First-principles data

Within LAK on r2SCAN geometries, an O atom (bonded to 4 In; 2.41 Å from the defect) at an O vacancy with one H 3.4 Å away (charge -1; as H on metal; the missing O was bonded to 2 In, 1 Ga and 1 Zn; the metals nearest to the vacant site are In at 1.9 Å, In at 1.9 Å, In at 2.5 Å, Zn at 2.5 Å and Ga at 3.3 Å) in amorphous mixed oxide of indium, gallium and zinc in the atomic proportions 3:1:1 (remark: such values missed their lab check; a learned potential made the glass; metals trap two of the electrons, and in HSE06 such forms are almost never as stable as charge +1) is found to have a ¹⁷O QCC (C_Q) of 1.43 MHz.

An O atom (bonded to 2 Ga and 1 Zn; 3.03 Å from the defect) at an O vacancy with one H 2.3 Å away (charge -1; as H on metal; the missing O was bonded to 2 In and 1 Ga; the metals nearest to the vacant site are Ga at 1.4 Å, In at 1.8 Å, In at 2.2 Å, Ga at 3.3 Å and Zn at 3.5 Å) in a-InGaZnO$_4$ obtained at a quenching rate of 3 K ps⁻¹ was studied in LAK on r2SCAN geometries (remark: such values missed their lab check; a learned potential made the glass; metals trap two of the electrons, and in HSE06 such forms are almost never as stable as charge +1), where its ¹⁷O QCC (C_Q) equals 5.06 MHz.

Within HSE06 on r2SCAN geometries, an O atom (bonded to 2 Ga and 2 Zn; 2.70 Å from the defect) at an O vacancy holding two H (charge 0; as two H on metals; the missing O was bonded to 2 Ga and 1 Zn; nearest metals Ga at 1.7 Å, Ga at 1.9 Å, Zn at 2.0 Å, Zn at 3.0 Å and Ga at 3.1 Å) in amorphous gallium-zinc oxide (2:1 Ga:Zn) (remark: such values missed their lab check; a learned potential made the glass) is found to have a ¹⁷O QCC (C_Q) of -4.32 MHz.

Within r2SCAN, an O atom (bonded to 2 Ga and 1 Zn; 2.78 Å from the defect) at an O vacancy (charge +2; the missing O was bonded to 2 Ga and 1 Zn; nearest metals Zn at 1.6 Å, Ga at 2.2 Å, Ga at 2.6 Å, Zn at 3.2 Å and Ga at 3.3 Å) in amorphous gallium-zinc oxide (1:1 Ga:Zn) (remark: such values missed their lab check; a learned potential made the glass; includes a lasting rearrangement of the glass) is found to have a ¹⁷O QCC (C_Q) of 4.53 MHz and an electric field gradient asymmetry parameter of 0.68.

An O atom (neighbours Ga at 1.80 Å (which has 4 O), Zn at 1.91 Å (4 O), Zn at 1.92 Å (5 O); 3.78 Å from the defect) at an O vacancy (charge 0; the missing O was bonded to 2 Ga and 1 Zn; nearest metals Ga at 1.0 Å, Ga at 2.0 Å, Zn at 2.4 Å, Zn at 3.1 Å and Zn at 3.6 Å) in amorphous In-Ga-Zn oxide (In:Ga:Zn = 1:3:6) was studied in r2SCAN (remark: such values missed their lab check; a learned potential made the glass), where its ¹⁷O QCC (C_Q) equals 4.90 MHz and its electric field gradient asymmetry parameter equals 0.61.

An O atom (bonded to 2 In and 1 Zn; to 3 In and 1 Zn without the defect; 3.96 Å from the defect) at an O vacancy (charge +2; the missing O was bonded to 2 In and 1 Zn; nearest metals Zn at 2.3 Å, In at 2.5 Å, In at 2.9 Å, Zn at 3.2 Å and In at 3.2 Å) in amorphous indium-zinc oxide (5:1 In:Zn) was studied in LAK on r2SCAN geometries (remark: such values missed their lab check; a learned potential made the glass), where its ¹⁷O QCC (C_Q) equals -3.46 MHz.

Within HSE06 on r2SCAN geometries, an O atom (bonded to 3 Ga; 2.77 Å from the defect) at an O vacancy (charge 0; the missing O was bonded to 1 In and 3 Ga; nearest metals Ga at 1.5 Å, Ga at 2.0 Å, Ga at 2.4 Å, In at 2.5 Å and Ga at 3.2 Å) in amorphous mixed oxide of indium, gallium and zinc in the atomic proportions 1:4:1 (remark: such values missed their lab check; a learned potential made the glass) is found to have a ¹⁷O QCC (C_Q) of 5.40 MHz.

Within r2SCAN with semicore states, an O atom (bonded to 3 In at 2.11 to 2.19 Å) (the higher in coupling of 2 such) in amorphous In2O3 (defect-free, quenched sample 7) (remark: such values missed their lab check; a learned potential made the glass) is found to have a ¹⁷O QCC (C_Q) of 4.68 MHz.

Within r2SCAN, an O atom (bonded to 3 Ga; 2.95 Å from the defect) at an O vacancy holding two H (charge 0; as two H on metals; the missing O was bonded to 3 Ga; nearest metals Ga at 1.9 Å, Ga at 2.0 Å, Ga at 2.1 Å, Ga at 3.7 Å and Ga at 3.9 Å) in amorphous In-Ga oxide (In:Ga = 1:5) (remark: such values missed their lab check; a learned potential made the glass) is found to have a ¹⁷O QCC (C_Q) of 6.84 MHz and an electric field gradient asymmetry parameter of 0.15.

An O atom (bonded to 3 In; 3.38 Å from the defect) at interstitial H (charge -1; as H on metal; nearest metals Ga at 1.6 Å, In at 2.9 Å, In at 3.1 Å, Zn at 3.2 Å and In at 3.3 Å) in amorphous mixed oxide of indium, gallium and zinc in the atomic proportions 10:1:1 was studied in HSE06 on r2SCAN geometries (remark: such values missed their lab check; a learned potential made the glass; the structure isn't a minimum in HSE06; usually not the lowest form at this charge), where its ¹⁷O QCC (C_Q) equals 3.26 MHz.

An O atom (bonded to 3 Ga at 1.84 to 1.89 Å) in amorphous In-Ga oxide (In:Ga = 1:2) (defect-free, quenched sample 3) was studied in LAK on r2SCAN geometries (remark: such values missed their lab check; a learned potential made the glass), where its ¹⁷O QCC (C_Q) equals 6.05 MHz.

An O atom (bonded to 2 In and 2 Zn; 3.85 Å from the defect) at interstitial H (charge -1; as a hydroxyl; nearest metals Zn at 2.3 Å, Zn at 2.4 Å, In at 2.8 Å, Zn at 3.0 Å and In at 3.0 Å) in amorphous indium-zinc oxide (1:2 In:Zn) was studied in LAK on r2SCAN geometries (remark: such values missed their lab check; a learned potential made the glass; it may ionize in a larger cell; metals trap two of the electrons, and in HSE06 such forms are almost never as stable as charge +1), where its ¹⁷O QCC (C_Q) equals 2.88 MHz.